First-principles data

Within SCAN+rVV10, orthorhombic CrMo3Fe2 (space group Amm2, orthorhombic) (remark: doubtful) is found to have a density of states within about 0.4 eV of the Fermi energy of 0.632 states/eV per atom, a spin polarization near EF of 4.38 % and a max. atomic spin moment ms of 2.641 μ_B. A neutral Pt-site vacancy (site 2 of 4) in tetragonal Ta2Pt9Al (space group P4/mmm, tetragonal) (24-atom supercell) was studied in WC, where its density of states within about 0.4 eV of the Fermi energy equals 0.538 states/eV per atom. A P dopant on a S site (site 1 of 8) in monoclinic TaW2MoS8 (space group Cm, monoclinic) (1 out of 32) was studied in DFT (r2SCAN), where its density of states within about 0.4 eV of the Fermi energy equals 0.303 states/eV per atom. An As dopant on a Co site in cubic TaCo2 (space group Fd-3m, cubic) (1 out of 16) was studied in MS-PBEl, where its density of states within about 0.4 eV of the Fermi energy equals 1.120 states/eV per atom, its spin polarization near EF equals -5.96 %, its net spin magnetic moment per cell equals 1.25 μ_B and its max. atomic spin moment ms equals 0.134 μ_B. Within r²SCAN+D4, a Ca dopant on an In site (3-fold site) in rhombohedral In3Se4 (space group R-3m, rhombohedral) (1 out of 12) (remark: doubtful) is found to have a density of states within about 0.4 eV of the Fermi energy of 0.171 states/eV per atom. Within HISS, a P dopant on a B site in hexagonal AlB2 (space group P6/mmm, hexagonal) (1 out of 48) is found to have a density of states within about 0.4 eV of the Fermi energy of 0.115 states/eV per atom. A neutral Ni-site vacancy (site 2 of 5) in tetragonal VNi14Ge (space group P4/mmm, tetragonal) (32-atom supercell) was studied in DFT-PBEsol, where its density of states within about 0.4 eV of the Fermi energy equals 1.326 states/eV per atom, its spin polarization near EF equals -32.87 %, its net spin magnetic moment per cell equals 8.495 μ_B and its max. atomic spin moment ms equals 0.567 μ_B. AuBi (space group P63/mmc) was studied in hybrid DFT (HSE06), where its density of states within about 0.4 eV of the Fermi energy equals 0.336 states/eV per atom. rhombohedral Ca3LaAl8 (space group R3m, rhombohedral) was studied in hybrid DFT (HSE06), where its density of states within about 0.4 eV of the Fermi energy equals 0.434 states/eV per atom, its modulus of rigidity (Hill average) equals 41.71 GPa, its modulus of elasticity (Hill average) equals 101.8 GPa, its elastic modulus C11 equals 113.4 GPa, its elastic modulus C12 equals 33.46 GPa and its elastic modulus C13 equals 33.96 GPa. Within hybrid DFT (HSE06), orthorhombic La2Pd4Ga3Si (space group C222, orthorhombic) is found to have a density of states within about 0.4 eV of the Fermi energy of 0.471 states/eV per atom. A neutral Ga vacancy in Zr6FeGa2 (space group P-62m) (27-atom cell) was studied in r²SCAN+rVV10, where its density of states within about 0.4 eV of the Fermi energy equals 1.076 states/eV per atom. monoclinic NbNi2Te2Se (space group P21/m, monoclinic) was studied in HSE03+SOC, where its density of states within about 0.4 eV of the Fermi energy equals 0.346 states/eV per atom.